PdAl in P213, Co substituting for Pd, 1 in 16; LDA; density of states within about 0.4 eV of the Fermi energy: 0.337 states/eV per atom
Cu2I3 in Cc, Zn substituting for Cu (site 2 of 2), 1 in 12; r2SCAN; density of states within about 0.4 eV of the Fermi energy: 0.804 states/eV per atom
GeSi11C2 in Cm, no. 8; r2SCAN+SOC; density of states within about 0.4 eV of the Fermi energy: 0.041 states/eV per atom
Cu13Zn3 in P-6m2, no. 187, Ga(Zn) defect (site 1 of 2), 1 in 9; r2SCAN; density of states within about 0.4 eV of the Fermi energy: 0.277 states/eV per atom
MgY2N in P63/mmc, no. 194; optB88-vdW; density of states within about 0.4 eV of the Fermi energy: 0.850 states/eV per atom
NaTlSbCl6 in P312, no. 149; SCAN; density of states within about 0.4 eV of the Fermi energy: 0.290 states/eV per atom
alpha-molybdenum diboride, N(B) defect, 2.78% N; r2SCAN; density of states within about 0.4 eV of the Fermi energy: 0.393 states/eV per atom
FeCo5Ni6 in Immm; r2SCAN; density of states within about 0.4 eV of the Fermi energy: 0.746 states/eV per atom; spin polarization P close to the Fermi level: -64.30 %; maximum local spin moment: 3.051 μ_B
NbW2MoCo8 in P-4m2, no. 115; r2SCAN; density of states within about 0.4 eV of the Fermi energy: 1.037 states/eV per atom; spin polarization P close to the Fermi level: -23.18 %; maximum local spin moment: 1.887 μ_B
Ti2Ga in I4/mmm, no. 139, Si(Ga) defect, 1 in 9; r2SCAN; density of states within about 0.4 eV of the Fermi energy: 0.700 states/eV per atom
TaNbC2 in P4/nmm, no. 129; r2SCAN-L; density of states within about 0.4 eV of the Fermi energy: 0.343 states/eV per atom
MnFe6Al5 in Cmmm, no. 65; r2SCAN (remark: doubtful: it relaxed to a cell whose proportions differ from the given one's by over 8%); density of states within about 0.4 eV of the Fermi energy: 0.666 states/eV per atom; spin polarization P close to the Fermi level: -40.52 %; maximum local spin moment: 3.336 μ_B